Calculated properties

Calculations on the (010) surface of CaYRhGa (Amm2) (8.1 Å film) with HSE06 yield a mean density of states in a window of roughly ±0.2 eV centred on E<sub>F</sub> of 0.475 states/eV per atom.

With r2SCAN, we obtain for a (10-10) film of LaNi2Ga (about 11 Å thick (on the ordered crystal's own axes), with Y for the outermost La) a mean density of states in a window of roughly ±0.2 eV centred on E<sub>F</sub> of 0.715 states/eV per atom.